We ran r²SCAN on a Mg2Ti3N2(0001) slab (R-3m) (remark: on (0001), nearest to Mg) and found that its activation barrier Ea for dissociative adsorption of H2O(g) calculated with the r2SCAN functional is 0.23 eV, its r2SCAN activation energy for dissociation of adsorbed H2O is 0.63 eV and its r²SCAN transition state energy for dissociative chemisorption of H2O is 0.23 eV. We ran r²SCAN on the (110) surface of ErPt3 (Pm-3m) and found that its E_vac − EF is 4.36 eV. We ran r²SCAN on Cs3SnTe3 (C2/c) and found that its high-frequency dielectric constant ε∞ (r2SCAN) is 4.87. We ran r²SCAN on TaCoB2 (Pnma) and found that its B0 is 314 GPa.